| Compound | System | Theory | Remark | Result |
|---|---|---|---|---|
| (110)-oriented aluminum with 1.1 × 10¹⁴ chlorine atoms/cm² added to its bare surface | recoil ejection of AlCl from the surface, kick along the outward normal to the group fragment of 1 Al and 1 Cl as a whole, which has 7 Al-Al bonds to the surface and whose Al lies 2.15 Å below the highest atom, 0.90 nm² cell at 0 K | r²SCAN | this method missed its lab check on differences between elements' cohesive energies | frozen-atom removal energy (to take neutral fragment of 1 Al and 1 Cl far away with every atom frozen) 2.42 eV |
| hydroxylated monoclinic HfO2(001), with 7.6 bridging OH per nm², then modified (OH replaced by Br: 3.8 per nm²) | recoil ejection of Br from the surface, Br recoil perpendicular to and away from the surface, site 0.87 Å below the outermost atom, 2 Br–Hf surface bonds, cell area 1.06 nm², 0 K | r²SCAN+rVV10 on r²SCAN geometries | not checked against measurements | frozen-atom removal energy (to take neutral Br far away with every atom frozen) 5.63 eV |
| Si(110), with one H on each top Si atom, then modified (added HF: 1.6 per nm²) | recoil ejection of SiHF2 from the surface, kick along the outward normal to the group SiHF2 as a whole, which has 1 Si-Si bond to the surface and whose Si lies 0.91 Å below the highest atom, 1.25 nm² cell at 0 K | r²SCAN+rVV10 on r²SCAN geometries | the same calculation in r2SCAN missed its lab check on differences between elements' cohesive energies | frozen-atom removal energy (to take neutral SiHF2 far away with every atom frozen) 3.15 eV |
| Si0.5Ge0.5(100)-(2×1), with one H on each dimer atom, then modified (added O: 6.5 per nm²) | recoil ejection of SiH from the surface, kick along the outward normal to the group SiH as a whole, which has 3 Si-O bonds to the surface and whose Si lies 1.21 Å below the highest atom, 1.22 nm² cell at 0 K | PBEsol on r²SCAN geometries | not checked against measurements | frozen-atom removal energy (to take neutral SiH far away with every atom frozen) 14.08 eV |
| initially clean TiN(100) with 5.6/nm² of its N exchanged for O | recoil ejection of TiO2 from the surface, TiO2 kicked as a unit along the outward surface normal, shared ligands included, bound by 3 Ti-N and 8 O-Ti bonds, Ti 0.27 Å below the topmost atom, 0.71 nm² supercell, T = 0 K | PBEsol on r²SCAN geometries | not checked against measurements | frozen-atom removal energy (to take neutral TiO2 far away with every atom frozen) 17.11 eV |